At the PBEsol + dilute-defect thermodynamics level, tantalum trialuminide (Al3Ta) (I4/mmm) (TiAl3-type (D0_22), 0.2 at.% Al-rich) (remark: the same calculation in r2SCAN missed its lab check on diffusion in compounds; a lower path may exist) shows a Q_eff(V_Ta, ⟂ c, 300 °C) = E_f + Em of 4.17 eV and an effective activation energy for divacancy-mediated diffusion in the basal plane at 300 °C (formation + migration) of 4.30 eV.

At the RPBE + dilute-defect thermodynamics level, tantalum disilicide (TaSi2) (P6_222) (off-stoichiometric, +0.2 at.% Si) (remark: the same calculation in r2SCAN missed its lab check on diffusion in compounds; a lower path may exist) shows a Q_eff (Ta vacancy, ∥ c, 300 °C), formation plus migration of 4.98 eV, a Q_eff ∥ c (300 °C, Si antisite-vacancy pair, formation + migration) of 4.29 eV, an effective Ea of diffusion by the divacancy mechanism at 300 °C, c direction, sum of formation and migration energies of 5.39 eV and an Ea,eff for Ta_i-mediated diffusion along [001] at 300 °C (formation + migration) of 9.13 eV.